Computed values

vdW-DF-cx gives a sheet of ordered Sn₀.₅Ge₀.₅Se₂ an ionisation energy of 5.81 eV.
PET-OMat-S (machine-learned potential) gives ordered Y₂AuIn₀.₅Ga₀.₅ (R3̄m) a lowest zone-center optical phonon frequency (negative if imaginary) of 21.48 1/cm.
r2SCAN+D3(BJ) gives FeNb₂S₆ (Cm) (+0.8% [010] uniaxial strain) (remark: doubtful) an electron effective mass m* of 0.52 m₀.
LDA gives Ni₂PtSi (Pmc2₁) (in the Ni₂GeSi lattice) (remark: doubtful: the average over energy may be far from the value at the Fermi level itself, and can even change the other way) a mean density of states in a window of roughly ±0.2 eV centred on EF of 0.382 states/eV per atom.
PBEsol predicts that Hf₂Nb₂WC₅ (R3m) (+1.6% biaxial strain parallel to (0001)) has a calculated band-gap energy of 0.00 eV.
PBEsol gives Zn₂Si₂P₃Bi (C2) an E_f of -0.12 eV atom⁻¹.
PBEsol+SOC predicts that Ru₂Ir₉Co (P4/mmm) (under 4.5 GPa pressure) has a mean density of states in a window of roughly ±0.4 eV centred on EF of 1.022 states/eV per atom, a maximum local spin moment of 0.639 Bohr magnetons and a largest orbital moment magnitude on any atom of 0.027 Bohr magnetons.
LDA gives Na₂ScAsSe₂S₂ (P2/m) (remark: doubtful: it includes the strain energy of another functional's geometry) an E_f of -1.25 eV atom⁻¹.
rev-vdW-DF2 gives NiPS3 (C2/m) (+3% uniaxial strain along [100], other dimensions held) an electron effective mass m* of 1.29 m₀.
PBEsol predicts that U2Ni3Al (P63/mmc) has an E_f of -0.28 eV atom⁻¹.
r2SCAN predicts that Zr3Ni2Si3Ge (Cm) has a mean density of states in a window of roughly ±0.2 eV centred on EF of 0.355 states/eV per atom.
SG4 predicts that Mg₂TiAl (P4/mmm) has a mean density of states in a window of roughly ±0.2 eV centred on EF of 0.583 states/eV per atom, a mean Fermi velocity ⟨vF⟩ of 3.752 10⁵ m/s, a Hill shear modulus of 47.12 GPa, a VRH-averaged elastic modulus E of 116.2 GPa, a c11 of 105.0 GPa and a c12 of 71.99 GPa.
PBEsol gives Sn3AsO4F3 (R3) a density of 4.683 g/cm^3, an average nearest-neighbor distance ⟨dNN⟩ of 1.926 Å, a unit cell dimension a of 12.01 Å, a c-axis lattice parameter of 4.701 Å and an average of the 3 shortest interatomic distances from the Sn site of 2.172 Å.
rSCAN gives La₂GeCl₂ (R3̄m) (+2.4% biaxial strain parallel to (0001)) a calculated Eg^dir of 0.882 eV.
DD-r2SCANH gives YGaO₃ (Pm3̄m) a calculated band-gap energy of 4.95 eV.
r2SCAN+D3(BJ) predicts that Hf₂NbSe₂Te₄ (P3m1) (+3% biaxial strain parallel to (0001)) has a mean density of states in a window of roughly ±0.2 eV centred on EF of 0.382 states/eV per atom, an E_strain of 15.10 meV atom⁻¹ and an average in-plane stress (σxx + σyy)/2 (tensile > 0) of 3.048 GPa.